Computed values

| Formula | Symmetry | Case | Theory | Remark | Result |
|---|---|---|---|---|---|
| Si(100)-(2×1), with one OH and one H on each dimer, and every OH on the same side of the row | - | O atom (bonded to C and Al; accepting an H bond from O) of intact adsorbed AlMe2(OiPr), coverage 0.85 per nm² | r2SCAN ΔSCF on r2SCAN+rVV10 geometries | not checked against measurements | O 1s BE shift (ref. O bound to C and Al in DMAI vapor) -1.44 eV; initial-state part of the O 1s shift (relative to O bonded to C and Al in gaseous AlMe2(OiPr)) -0.06 eV; final-state (screening) part of the O 1s shift (relative to O bonded to C and Al in gaseous AlMe2(OiPr)) -1.38 eV |
| non-crystalline InGaZnO₄ | - | O atom (neighbours Ga at 1.86 Å (which has 4 O), Zn at 2.02 Å (4 O), In at 2.19 Å (5 O), In at 2.26 Å (6 O); 2.57 Å from the defect) at an O vacancy (charge 0; the missing O was bonded to 2 In, 1 Ga and 1 Zn; nearest metals In at 2.1 Å, Zn at 2.2 Å, In at 2.3 Å, Ga at 2.4 Å and Zn at 3.3 Å) | r2SCAN ΔSCF | not checked against measurements; a learned potential made the glass | O 1s binding energy relative to the average for oxygen in the defect-free film 0.99 eV |
| alpha-quartz silicon dioxide | P3₂21 | S_O-As_Si associate, charge +1, atom: O with 1 Si at 1.68 Å and 1 As at 1.69 Å, 1.7 Å from the defect | HSE06 ΔSCF on r2SCAN geometries | such values missed their lab check | change in oxygen 1s binding energy from its perfect-crystal value 1.75 eV |
| m-hafnia | - | V_O-Ti_Hf associate, charge +2, on the O site with 3 Hf at 2.04 to 2.14 Å, atom: O with 1 Ti at 1.90 Å and 2 Hf at 2.18 to 2.19 Å, 1.9 Å from the defect | r2SCAN ΔSCF | such values missed their lab check | O 1s binding energy shift with respect to the corresponding site in the pristine bulk 0.51 eV; O 1s BE shift referenced to the mean over O sites in the pristine host 0.27 eV; initial-state term of ΔEB(O 1s) (defective minus perfect crystal, same site) 0.89 eV; final-state contribution to the O 1s core-level shift relative to the same site in the perfect crystal -0.38 eV |
| amorphous phase of In-Ga-Zn-O with 1:1:4 cation stoichiometry | - | O atom (neighbours Ga at 1.84 Å (which has 3 O), Ga at 1.89 Å (4 O), In at 2.14 Å (2 O); 3.08 Å from the defect) at an O vacancy holding one H (charge -1; as H on metal; the missing O was bonded to 1 Ga and 2 Zn; nearest metals Ga at 1.9 Å, Zn at 2.0 Å, Zn at 2.5 Å, Zn at 3.5 Å and Zn at 3.6 Å) | r2SCAN ΔSCF | not checked against measurements; a learned potential made the glass; metals trap two of the electrons, and in HSE06 such forms are almost never as stable as charge +1; includes a lasting rearrangement of the glass; without the cell's charged background, about 0.2 eV higher per unit of positive charge | O 1s binding energy relative to the average for oxygen in the defect-free film 0.37 eV |
| amorphous phase of In-Ga-Zn-O with 1:2:1 cation stoichiometry | - | O atom (neighbours Ga at 1.89 Å (which has 4 O), Ga at 1.93 Å (5 O), Zn at 2.15 Å (4 O), Zn at 2.22 Å (4 O); 2.39 Å from the defect) at interstitial H (charge -1; as H on metal; nearest metals Ga at 1.6 Å, Zn at 2.1 Å, Ga at 2.7 Å, Ga at 3.1 Å and Ga at 3.2 Å) | r2SCAN ΔSCF | not checked against measurements; a learned potential made the glass; usually not the lowest form at this charge; includes a lasting rearrangement of the glass; without the cell's charged background, about 0.2 eV higher per unit of positive charge | O 1s binding energy relative to the average for oxygen in the defect-free film 0.31 eV |
| ZrSiO4 | I41/amd | interstitial H, charge +1, atom: O with 1 H at 1.00 Å, 1 Si at 1.71 Å and 2 Zr at 2.32 to 2.49 Å, 1.0 Å from the defect | PBEsol ΔSCF on r2SCAN geometries | such values missed their lab check | change in oxygen 1s binding energy from its perfect-crystal value 2.61 eV |
| amorphous In-Ga-Zn oxide (In:Ga:Zn = 1:3:2) | - | O atom (neighbours Ga at 1.88 Å (which has 3 O), Ga at 1.96 Å (4 O), In at 2.24 Å (6 O), In at 2.43 Å (6 O); 2.19 Å from the defect) at an O vacancy holding one H (charge +1; as H on metal; the missing O was bonded to 2 Ga and 1 Zn; nearest metals Ga at 1.7 Å, Zn at 1.9 Å, Ga at 2.1 Å, Ga at 2.9 Å and In at 3.5 Å) | LAK ΔSCF on r2SCAN geometries | not checked against measurements; a learned potential made the glass; without the cell's charged background, about 0.2 eV higher per unit of positive charge | O 1s binding energy relative to the average for oxygen in the defect-free film 0.59 eV |
| TaN(100) (cubic, clean, distorted) | - | O atom (in C2H3O; bonded to C, and to Ta of the surface) of reacted acetic acid (split into C2H3O (on Ta) and OH (on Ta)), 0.65 nm⁻² coverage | r2SCAN ΔSCF on r2SCAN+rVV10 geometries | not checked against measurements; the thin slab distorts; the surface is metastable, as it has a lower form; the slab is probably too thin, so it may be 0.4 eV off; other products may be lower | O 1s BE shift (after adding the work function of the surface without adsorbates, reference: O attached to C in AcOH vapor) -3.38 eV; initial-state contribution to the oxygen 1s chemical shift from oxygen bonded to carbon in AcOH vapour, corrected by adding the adsorbate-free substrate's work function 0.53 eV; O 1s final-state shift (screening part only) vs. C-bonded O in AcOH(g), after adding the adsorbate-free surface work function -3.91 eV |
| TiN(001)/m-HfO₂(010)/TiN(001) (+3.7 O/nm²) | - | O atom (bonded to 1 Nb at 1.80 Å and 1 Ti at 1.97 Å with an angle of 122°; bonded to the added Nb; 1.9 Å into the monoclinic HfO2(010) from the electrode's outer plane) at Nb on Hf's site (2.9 Å into the monoclinic HfO2(010) from the electrode's outer plane) in a stack | PBEsol ΔSCF on r2SCAN geometries | atoms' shifts narrowly missed their lab check; one small model of the interface; the shift's zero is unsure by a few tenths of an eV | oxygen 1s core-electron binding energy relative to its average between 3 and 5.5 Å from the metal in defect-free monoclinic HfO₂(010) -0.43 eV; initial-state component of the O 1s CLS vs. the mean line in pristine m-HfO₂(010) at 3–5.5 Å from the metal 0.34 eV; final-state (screening) component of the O 1s binding-energy shift with respect to the mean peak position 3–5.5 Å from the metal in monoclinic HfO₂(010) without the defect -0.77 eV |
| amorphous phase of In-Ga-Zn-O with 1:1:2 cation stoichiometry | - | O atom (neighbours Ga at 1.88 Å (which has 5 O), In at 2.04 Å (5 O), In at 2.18 Å (4 O); 3.87 Å from the defect) at an O vacancy holding one H (charge -1; as H on metal; the missing O was bonded to 1 In, 1 Ga and 2 Zn; nearest metals In at 1.7 Å, In at 2.1 Å, Zn at 2.2 Å, Ga at 2.7 Å and Zn at 3.2 Å) | HSE06 ΔSCF on r2SCAN geometries | not checked against measurements; a learned potential made the glass; metals trap two of the electrons, and in HSE06 such forms are almost never as stable as charge +1; includes a lasting rearrangement of the glass; without the cell's charged background, about 0.2 eV higher per unit of positive charge | O 1s binding energy relative to the average for oxygen in the defect-free film -0.45 eV |
| amorphous In2O3 | - | O atom (neighbours In at 2.06 Å (which has 5 O), In at 2.07 Å (6 O), In at 2.12 Å (6 O)), defect-free, quenched sample 4 | HSE06 ΔSCF on r2SCAN geometries | not checked against measurements; a learned potential made the glass | O 1s binding energy relative to the average for oxygen in the defect-free film -0.49 eV |